Calculated properties

With r2SCAN+rVV10, we obtain for a C atom (bonded to 3 H and N; one of 8 alike) of intact adsorbed Hf(NMe2)4 on amorphous HfO2 bearing 6.7 OH groups per square nanometer (coverage = 0.84/nm2) (remark: one small patch, and a learned potential made the glass; at best metastable, as a reacted form is lower; a bond of the surface opens) a shortest bond length C-H of 1.09 Å, a longest bond length C-H of 1.10 Å, a bond length C-N of 1.45 Å and a height above the adsorbate-free surface's top heavy atom of 4.0 Å. Calculations on a C atom (bonded to 3 H and C; C-C 1.47 Å) of intact adsorbed acetylacetone (enol) on clean (0001)-oriented α-Al2O3 surface (coverage = 0.73/nm2) with r2SCAN+rVV10 (remark: at best metastable, as a reacted form is lower) yield a shortest bond length C-H of 1.09 Å, a longest bond length C-H of 1.10 Å and a height above the adsorbate-free surface's top heavy atom of 2.9 Å. Calculations on a C atom (bonded to 3 H and O) of intact adsorbed MeOH on dehydrated amorphous SiO2 surface exposing strained silicon atoms and bearing 1.4 free OH groups per square nanometer (coverage = 0.69/nm2) with r2SCAN+rVV10 (remark: one small patch, and a learned potential made the glass; the surface is metastable, as it has a lower form) yield a shortest bond length C-H of 1.08 Å, a longest bond length C-H of 1.09 Å, a bond length C-O of 1.46 Å and a height above the adsorbate-free surface's top heavy atom of 0.4 Å. Calculations on a C atom (in C10H24MoN3; bonded to 3 H and N; one of 2 alike) of the adsorbed product of the step Si-H* + Mo(NtBu)2(NMe2)2 → Si-Mo(NtBu)2(NMe2)* + HNMe2 on Si(100)-(2×1) with two H atoms per dimer, one at each end (coverage = 0.85/nm2) with r2SCAN+rVV10 (remark: the product may have lower forms) yield a shortest bond length C-H of 1.09 Å, a longest bond length C-H of 1.10 Å, a bond length C-N of 1.45 Å and a height above the adsorbate-free surface's top heavy atom of 3.5 Å. With r2SCAN+rVV10, we obtain for a C atom (in CH3; bonded to 3 H, and to 2 Ru of the surface) of the adsorbed product of the step AlMe3 → AlMe2* + Me* on bare Ru(0001) (coverage 0.99 per nm²) (remark: the product may have lower forms) a shortest bond length C-H of 1.10 Å, a longest bond length C-H of 1.16 Å, a shortest bond length C-Ru (to the surface) of 2.18 Å, a longest bond length C-Ru (to the surface) of 2.36 Å and a height above the adsorbate-free surface's top heavy atom of 1.9 Å. With r2SCAN+rVV10, we obtain for a C atom (in C2H5Zn; bonded to 3 H and C) of reacted ZnEt2 (split into C2H5Zn (on Ir) and C2H5 (on Ir)) on bare Ir(111) (coverage 0.98 per nm²) (remark: other products may be lower) a shortest bond length C-H of 1.09 Å, a longest bond length C-H of 1.10 Å, a bond length C-C of 1.53 Å and a height above the adsorbate-free surface's top heavy atom of 3.9 Å. Calculations on a C atom (in C8H24N4Ta; bonded to 3 H and N; one of 8 alike) of the adsorbed product of the step N-H* + Ta(NMe2)5 → N-Ta(NMe2)4* + HNMe2 on β-Si3N4(0001) surface with 6.0 NH2 and 6.0 NH groups per nm² (coverage = 0.67/nm2) with r2SCAN+rVV10 (remark: the product may have lower forms) yield a shortest bond length C-H of 1.09 Å, a longest bond length C-H of 1.10 Å, a bond length C-N of 1.45 Å and a height above the adsorbate-free surface's top heavy atom of 3.1 Å. With r2SCAN+rVV10, we obtain for a C atom (bonded to 3 H and C; 0.7 Å above the adsorbate-free surface's top heavy atom) of intact adsorbed AlEt3 on bare non-crystalline InGaZnO4 (coverage = 0.86/nm2) (remark: one small patch, and a learned potential made the glass; at best metastable, as a reacted form is lower) a shortest bond length C-H of 1.09 Å, a longest bond length C-H of 1.11 Å and a bond length C-C of 1.54 Å. With r2SCAN+rVV10, we obtain for a C atom (bonded to 3 H and C) of intact adsorbed EtSH on pristine Cu(111) (coverage = 1.14/nm2) a shortest bond length C-H of 1.09 Å, a longest bond length C-H of 1.10 Å, a bond length C-C of 1.51 Å and a height above the adsorbate-free surface's top heavy atom of 3.4 Å. Calculations on a C atom (in C2H5; bonded to 3 H and C, and to W of the surface) of reacted GaEt3 (split into C4H10Ga (on W) and C2H5 (on W)) on bare W(110) (coverage 0.88 per nm²) with r2SCAN+rVV10 (remark: other products may be lower) yield a shortest bond length C-H of 1.09 Å, a longest bond length C-H of 1.15 Å, a bond length C-C of 1.52 Å, a bond length C-W (to the surface) of 2.51 Å and a height above the adsorbate-free surface's top heavy atom of 2.6 Å. Calculations on a C atom (in C2H5Zn; bonded to 3 H and C) of reacted ZnEt2 (split into C2H5Zn (on Mo) and C2H5 (on Mo)) on p(2×1)-O/Mo(110) (0.5 ML, threefold hollow) (coverage = 0.89/nm2) with r2SCAN+rVV10 (remark: other products may be lower) yield a shortest bond length C-H of 1.09 Å, a longest bond length C-H of 1.10 Å, a bond length C-C of 1.53 Å and a height above the adsorbate-free surface's top heavy atom of 3.3 Å. Calculations on a C atom (in C2H6N; bonded to 3 H and N) of reacted Sn(NMe2)4 (split into C6H18N3Sn (on Al and Ru) and C2H6N (on Al and Ru)) on clean RuAl(110) (coverage = 1.00/nm2) with r2SCAN+rVV10 (remark: other products may be lower) yield a shortest bond length C-H of 1.09 Å, a longest bond length C-H of 1.10 Å, a bond length C-N of 1.47 Å and a height above the adsorbate-free surface's top heavy atom of 2.8 Å.